r2SCAN meta-GGA predicts that the point defect V(Te) (q = 0) (site 4 of 4) in ZnIn₅Te₈ (C2, No. 5) (supercell size: 28 atoms, reference: pure elements) has a formation energy of 0.53 eV.
DFT-LDA gives Co₃Pd₄Ni (P6̄m2, No. 187) (remark: doubtful: it includes the strain energy of another functional's geometry) a formation energy of 0.23 eV per atom.
DFT (PBEsol) predicts that a neutral Pd interstitial in Ca2ZrPd9 (P4/mmm) (24-atom cell, from the pure elements) has a formation energy of 2.34 eV.
HSE06 hybrid DFT predicts that the (010) surface of IrF4 (Fdd2) (11.9 Å film) has a valence band maximum below the vacuum level of 7.54 eV.
r2SCAN meta-GGA predicts that a (112̄0)-oriented ordered ScTe₀.₅S₀.₅ surface (P6₃/mmc, No. 194) (d_slab = 7.6 Å) has a density of states within about 0.4 eV of the Fermi energy of 0.668 states/eV per atom.
MS-B86bl gives a (0001)-oriented slab of CoCu₄ (parent-cubic {111} orientation, thickness of about 10 Å, with replacement of the outermost copper by iron) a vacuum work function of 4.60 eV.
TM predicts that LaBiTe (P4/nmm, No. 129) has a calculated energy gap between occupied and unoccupied states of 0.000 eV.
DFT (PBEsol) gives the (101) surface of Hf5Fe4Pd (P4/mmm) (9.1 Å film) (remark: doubtful) a DOS spin polarization near EF of -16.45 %.